{"formula": "inverse spinel nickel ferrite", "sg": "No. 74", "xc": "B3LYP", "remark": "the highest polar mode's", "TO phonon frequency at Γ [cm^-1]": 664}
{"formula": "ceria (CeO2)", "sg": "Fm-3m", "xc": "MS2", "TO phonon frequency at Γ [cm^-1]": 267, "measured": "zone-centre TO phonon 274 cm⁻¹ (fluorite)"}
{"formula": "cubic nickel oxide (NiO)", "sg": "No. 225", "xc": "vdW-DF-cx", "TO phonon frequency at Γ [cm^-1]": 364, "measured": "zone-centre TO phonon 390 cm⁻¹ (rock-salt, far-IR reflectance)"}
{"formula": "α-cesium chloride", "xc": "DFT (PBEsol)", "TO phonon frequency at Γ [cm^-1]": 92.8, "measured": "zone-centre TO phonon 99 cm⁻¹ (infrared reflectivity oscillator fit)"}